Simulation summary

Q: What does DFT (r2SCAN) give for BiY₄Te₃ (#221)?
A: The total magnetic moment per atom is 0.0 μB/atom.

Q: What does hybrid DFT (HSE06) give for Cd₂CN₂F₂ (#164)?
A: The total magnetic moment per atom is 0.0 μB/atom.

Task: estimate the r2SCAN+D4 result for Li2Ag4Te3 (P21/c).
Answer: total magnetic moment per atom 0.0 μB/atom

Q: What does DFT (r2SCAN) give for TaNi2B2 (I4/mmm) (remark: the magnetic order is undecided)?
A: The total magnetic moment per atom is 0.0 μB/atom.

Task: estimate the r2SCAN+rVV10 result for Sn₂MgCaSb₄ (#166).
Answer: total magnetic moment per atom 0.0 μB/atom

Task: estimate the r2SCAN+rVV10 result for LaSeS (#14).
Answer: total magnetic moment per atom 0.0 μB/atom

Task: estimate the r2SCAN+rVV10 result for Zr2Se3 (R-3).
Answer: total magnetic moment per atom 0.0 μB/atom

Q: What does DFT (r2SCAN) give for Ni₄TbP₂ (#136) (remark: 4f moments left out)?
A: The total magnetic moment per atom is 0.0 μB/atom.

Task: estimate the r2SCAN+rVV10 result for (NO)(BF₄) (nitrosonium tetrafluoroborate) (#19).
Answer: total magnetic moment per atom 0.0 μB/atom

Task: estimate the r2SCAN+rVV10 result for AgSbTe₂ (silver antimony telluride) (#113).
Answer: total magnetic moment per atom 0.0 μB/atom

Q: What does DFT (r2SCAN) give for Sc₈O₇N (#47)?
A: The total magnetic moment per atom is 0.0 μB/atom.

Q: What does r2SCANh give for Mo₆TiZn₄N₁₂ (#149)?
A: The total magnetic moment per atom is 0.0 μB/atom.

Q: What does r2SCAN+D4 give for GeSi2As (R-3m)?
A: The total magnetic moment per atom is 0.0 μB/atom.

Task: estimate the DFT (r2SCAN) result for Mn₂CaSi₂ (#139).
Answer: total magnetic moment per atom 0.0 μB/atom

Q: What does DFT (r2SCAN) give for Nb₃MgO₈ (#1) (remark: the magnetic order is undecided)?
A: The total magnetic moment per atom is 0.1 μB/atom.

Task: estimate the DFT (r2SCAN) result for Li₄ON₂ (#71).
Answer: total magnetic moment per atom 0.0 μB/atom

Task: estimate the DFT (r2SCAN) result for V₂Ba₂TlCsO₈ (#143).
Answer: total magnetic moment per atom 0.0 μB/atom

Q: What does DFT (r2SCAN) give for PdTi₃N (#221)?
A: The total magnetic moment per atom is 0.0 μB/atom.

Task: estimate the r2SCAN+rVV10 result for Bi₂SnNa₃ (#74).
Answer: total magnetic moment per atom 0.0 μB/atom

Q: What does DFT (r2SCAN) give for Hf₂CN₄ (#164)?
A: The total magnetic moment per atom is 0.0 μB/atom.

Task: estimate the HSE06+D3 result for ReNbSe₄ (#51).
Answer: total magnetic moment per atom 0.0 μB/atom

Task: estimate the vdW-DF3-opt2 result for Pd₂Na₄TeSe₂S (#8).
Answer: total magnetic moment per atom 0.0 μB/atom

Task: estimate the DFT (r2SCAN) result for Mn₃NTe (#221).
Answer: total magnetic moment per atom 0.0 μB/atom

Task: estimate the DFT-LDA result for AgBaP₃ (#166).
Answer: total magnetic moment per atom 0.0 μB/atom